First-principles data

Task: estimate the r2SCAN+rVV10 result for Cs2CuVTe4 [C2/c] (no spin).
Answer: volume 36.0 Å³/atom

Task: estimate the r2SCAN meta-GGA result for the (001) surface of MgIn2O4 [P4122].
Answer: surface energy 1.42 J/m2

Q: What does r2SCAN+rVV10 give for the (210) surface of SrSeO3 [Pnma] (remark: the crystal distorts in a learned potential)?
A: The semilocal electron affinity is 1.77 eV and the semilocal ionisation energy is 6.37 eV.

Q: What does r2SCAN+rVV10 give for the (001) surface of BaCu2TiS4 [P2221] (atoms: as cut)?
A: The semilocal ionisation energy is 1.41 eV and the semilocal electron affinity is -0.07 eV.

Task: estimate the r2SCAN meta-GGA result for GaAuZr3 [Pmn21].
Answer: energy of formation -0.52 eV/atom

Task: estimate the r2SCAN+rVV10 result for AcPb2Br2F5 [C2/m].
Answer: energy of formation -2.94 eV/atom

Task: estimate the HSE06 hybrid DFT result for NaSr3SiS3 [I-43m].
Answer: calculated least direct gap 2.40 eV and calculated band gap with spin-orbit coupling 2.22 eV

Q: What does a calculation of Ce³⁺'s light (r2SCAN+U ΔSCF and a learned potential's force constants) give for CaAl2S4 [Fddd]?
A: The width of each of Ce³⁺'s two emission bands at 300 K is 123 meV.

Q: What does HSE06 hybrid DFT give for Zr2ON2 [Ibca]?
A: The volume is 12.9 Å³/atom.

Task: estimate the DD-r2SCANH with spin-orbit coupling result for Mg3Si2Te6 [P-31c].
Answer: calculated band gap 2.19 eV

Task: estimate the r2SCAN+rVV10 result for Mg6GeSe8 [Fm-3m].
Answer: bulk modulus 59 GPa

Task: estimate the r2SCAN meta-GGA result for Al7Ni2Mn7 [Pmm2].
Answer: density 5.37 g/cm³, energy above competing phases 67 meV/atom, cohesive energy 3.88 eV/atom and states at Fermi level 0.43 per eV per atom

Task: estimate the r2SCAN meta-GGA result for the (10-11) surface plane of ScKO2 [R-3m] (remark: may be polar).
Answer: surface energy 1.44 J/m2

Q: What does r2SCAN meta-GGA give for Al2CaAs2 [P63/mmc]?
A: The electronic permittivity by r2SCAN is 9.68.

Q: What does HSE06 hybrid DFT give for SnGe2Si [I-42d]?
A: The calculated least direct gap is 1.06 eV.

Q: What does r2SCAN meta-GGA give for TiAlSi [Cmcm]?
A: The energy of formation is -0.50 eV/atom.